Computed values

According to DD-RSH-CAM, In on C's site in C (Fd-3m) has a nearest-neighbour distance d$_{NN}$ of In (neighbour: C), charge +1 of 1.89 Å, an In off-site displacement, q = +1 of 0.02 Å, a nearest-neighbour distance d$_{NN}$ of In (neighbour: C), charge 0 of 1.88 Å, an In off-site displacement, q = 0 of 0.02 Å, a nearest-neighbour distance d$_{NN}$ of In (neighbour: C), charge -1 of 1.89 Å and an In off-site displacement, q = -1 of 0.01 Å.